Crystal & Case & Theory & Remark & Binding energy of the W 4f7/2 photoemission line (zero at the Fermi level, calibrated using one measured line) [eV] & W 4f7/2 relative binding energy (substrate line set to zero) [eV] \\
\hline
bare W(110) surface & surface W atom (bonded to 10 W, and to Ti of the adsorbate; 0.1 Å below the adsorbate-free surface's top heavy atom; W-W 2.63 to 3.27 Å, W-adsorbate Ti 3.26 Å) beside the adsorbed product of the step Ti(NMe2)4 → Ti(NMe2)3* + NMe2*, adsorbed at a surface density of 0.88 × 10¹⁴ per cm² & PBEsol ΔSCF on r2SCAN+rVV10 geometries & its lab check passed, but had no case like this; the product may have lower forms & 31.04 & -0.35 \\